According to ωB97M-V//ωB97X-D3(BJ), O loss from IrOCl⁺ to give IrCl⁺ in the gas phase (remark: not checked against measurements; unsure, as CCSD(T) disagrees) has a dissociation energy at 0 K of 3.88 eV.
At the ωB97M-V//ωB97X-D3(BJ) level, rearranged CoCl<sub>3</sub>⁺ → CoCl<sub>2</sub> + Cl⁺ (gas phase) (remark: not checked against measurements) shows a dissociation energy at 0 K of 4.04 eV.
According to ωB97M-V//ωB97X-D3(BJ), the gas-phase dissociation Mo(O)HCl⁺ (rearranged) → MoHCl⁺ (rearranged) + O (remark: not checked against measurements) has a dissociation energy at 0 K of 6.10 eV.
At the ωB97M-V//ωB97X-D3(BJ) level, the gas-phase dissociation Si2H5(NiPr2)⁻ → SiH2(NiPr2) + SiH3⁻ (parent molecule: (diisopropylamino)disilane) (remark: not checked against measurements; the ion is at best metastable) shows a dissociation energy at 0 K of 1.08 eV.
At the ωB97M-V//ωB97X-D3(BJ) level, gas-phase elimination of an atomic hydrogen anion from AlH<sub>2</sub>(NiPr<sub>2</sub>)⁻ to leave AlH(NiPr<sub>2</sub>) (remark: not checked against measurements; the ion is at best metastable) shows a dissociation energy at 0 K of 2.83 eV.
According to ωB97M-V//ωB97X-D3(BJ), formation of the F⁺ fragment ion from gaseous AlHF⁺ by neutral loss of AlH (remark: not checked against measurements) has a dissociation energy at 0 K of 14.92 eV.
According to ωB97M-V//ωB97X-D3(BJ), Nb(NH<sub>2</sub>)<sub>4</sub>⁺ formation via neutral loss of NH<sub>2</sub> from Nb(NH<sub>2</sub>)<sub>5</sub>⁺ in the gas phase (remark: not checked against measurements) has a dissociation energy at 0 K of 0.86 eV.
At the ωB97M-V//ωB97X-D3(BJ) level, the gas-phase dissociation CoCp(PH3)⁻ → Co(PH3)⁻ (rearranged) + Cp (remark: not checked against measurements) shows a dissociation energy at 0 K of 2.80 eV.
According to ωB97M-V//ωB97X-D3(BJ), the dissociation of CrO<sub>2</sub>Cl(NH<sub>2</sub>)⁻ into CrOCl(NH<sub>2</sub>)⁻ and O in the gas phase (remark: not checked against measurements; unsure, as CCSD(T) disagrees; the double hybrid and the other functionals disagree) has a dissociation energy at 0 K of 4.86 eV.
According to ωB97M-V//ωB97X-D3(BJ), the CoH(CO) + CO⁺ product channel in the gas-phase dissociation of CoH(CO)<sub>2</sub>⁺ (remark: not checked against measurements) has a dissociation energy at 0 K of 7.56 eV.
At the ωB97M-V//ωB97X-D3(BJ) level, the gas-phase dissociation AlMe2Et⁻ → AlMeEt + CH3⁻ (remark: not checked against measurements; the ion is at best metastable) shows a dissociation energy at 0 K of 3.40 eV.
At the ωB97M-V//ωB97X-D3(BJ) level, the gas-phase dissociation WF5(SH)⁻ → WF5⁻ + SH (remark: not checked against measurements; far from the other functionals) shows a dissociation energy at 0 K of 3.25 eV.
According to ωB97M-V//ωB97X-D3(BJ), the gas-phase dissociation InCl2(dmp)⁻ → InCl(dmp) + Cl⁻ (dmp: 3-dimethylaminopropyl) (remark: not checked against measurements) has a dissociation energy at 0 K of 1.33 eV.
At the ωB97M-V//ωB97X-D3(BJ) level, the gas-phase dissociation GeMe(OMe)⁺ → Ge(OMe) + CH3⁺ (remark: not checked against measurements) shows a dissociation energy at 0 K of 4.29 eV.
At the ωB97M-V//ωB97X-D3(BJ) level, the gas-phase dissociation SnCl(OEt)⁻ → Sn(OEt)⁻ + Cl (remark: not checked against measurements) shows a dissociation energy at 0 K of 4.35 eV.
According to ωB97M-V//ωB97X-D3(BJ), Br loss from SbF<sub>2</sub>Br⁺ to give SbF<sub>2</sub>⁺ in the gas phase (remark: not checked against measurements) has a dissociation energy at 0 K of 1.01 eV.
According to ωB97M-V//ωB97X-D3(BJ), the gas-phase dissociation Ru(cod)(CO)3⁻ (rearranged) → Ru(cod)(CO)2⁻ + CO (cod: 1,5-cyclooctadiene) (remark: not checked against measurements) has a dissociation energy at 0 K of 0.62 eV.
According to ωB97M-V//ωB97X-D3(BJ), the gas-phase dissociation SnH2Cl2⁻ → SnHCl2 + H⁻ (remark: not checked against measurements) has a dissociation energy at 0 K of 3.66 eV.
At the ωB97M-V//ωB97X-D3(BJ) level, the gas-phase dissociation SiH2(NSi2H6)⁺ → SiH2 + NSi2H6⁺ (rearranged) (remark: not checked against measurements) shows a dissociation energy at 0 K of 2.83 eV.
According to ωB97M-V//ωB97X-D3(BJ), the gas-phase dissociation WO2S⁻ → WO2 + S⁻ (remark: not checked against measurements; spin-contaminated) has a dissociation energy at 0 K of 5.93 eV.
According to ωB97M-V//ωB97X-D3(BJ), the gas-phase dissociation Nb(O)H3⁺ (rearranged) → Nb(O)H2⁺ (rearranged) + H (remark: not checked against measurements; a ground state's spin is unsure) has a dissociation energy at 0 K of 2.42 eV.
According to ωB97M-V//ωB97X-D3(BJ), Br atom loss from the rearranged gas-phase CH<sub>2</sub>Br<sub>2</sub>⁺ ion to give CH<sub>2</sub>Br⁺ (remark: not checked against measurements) has a dissociation energy at 0 K of 1.19 eV.
According to ωB97M-V//ωB97X-D3(BJ), the gas-phase dissociation Li(MeCp)⁺ → Li + MeCp⁺ (remark: not checked against measurements; a ground state's spin is unsure) has a dissociation energy at 0 K of 4.30 eV.
According to ωB97M-V//ωB97X-D3(BJ), the gas-phase dissociation SiMe3(NiPr2)⁺ → SiMe2(NiPr2)⁺ + CH3 (remark: not checked against measurements) has a dissociation energy at 0 K of 1.78 eV.